Computed values

## a-SiO2 slab with 4.1 surface OH per nm², reaction [C11H19O2]* + Hf(NMe2)4 → NMe2* + [C11H19O2]Hf(NMe2)3 (Hf(NMe2)4 = tetrakis(dimethylamido)hafnium) at a full inhibitor layer of 2,2,6,6-tetramethyl-3,5-heptanedione (enol) (bound by Hthd + OH* → C11H19O2* + H2O; 1.4 per nm²), 1.45 nm² cell
rev-vdW-DF2//r2SCAN+rVV10 results
remark: not checked against measurements; a higher saddle may lie on the way; one patch of a glass that a learned potential made; the reference layer relaxed to a lower form; the slab has a lower form
saddle-point energy relative to the isolated reactants: 2.54 eV
energy barrier with respect to the adsorbed state: 3.31 eV

## Ti-site-substituted TiO2 of α-PbO2 type containing 2 Zr per 8-formula-unit cell, one quasi-random cell, stress-free
GGA-PBEsol results
remark: the same calculation in r2SCAN+rVV10 missed its lab check; these methods wrongly put other TiO2 phases below rutile; the α-PbO2-type cell's phonons weren't tested
energy relative to rutile: -55.0 meV per formula unit

## diamond cubic Si (space group Fd-3m), vacancy of Si next to interstitial H, charge -1, spin 1, about C3v symmetry
HSE06 hybrid DFT results
remark: the ground state is unsure
summed spin population Σρ(H): 0.09 electrons
summed spin population Σρ(Si): 1.91 electrons

## amorphous In-Ga-Zn-O (In:Ga:Zn = 1:1:4), Zn atom (bonded to 3 O; to 4 O without the defect; 1.82 Å from the defect) at an O vacancy (charge 0; the missing O was bonded to 4 Zn; nearest metals Zn at 1.7 Å, Zn at 1.8 Å, Zn at 2.0 Å, Zn at 2.1 Å and Zn at 2.8 Å)
LAK on r2SCAN geometries results
remark: such values missed their lab check; a learned potential made the glass
C_Q (e²qQ/h) of ⁶⁷Zn: 17.7 MHz